Simulation summary

We ran PBE on AuCu [Pmmn] and found that its DOS within ~0.2 eV of EF is 0.272 states/eV per atom and its ⟨vF⟩ is 10.46 10⁵ m/s.